Computed values

When a free-standing (001) film of 3 cation layers cut from polar orthorhombic (Pca21) Hf0.5Zr0.5O2 (polar axis c, Hf and Zr in alternate planes, bare) is calculated with r²SCAN+rVV10 (remark: not checked against measurements; it may have no barrier to the lower form; only metastable), the mean bond length of O bound to 2 cations (at the polarization's negative face) is 1.96 Å, the mean Bader charge of O bound to 2 cations (at the polarization's negative face) is -1.19 e, the mean bond length of O bound to 3 cations (at the polarization's negative face) is 2.19 Å and the mean Bader charge of O bound to 3 cations (at the polarization's negative face) is -1.33 e.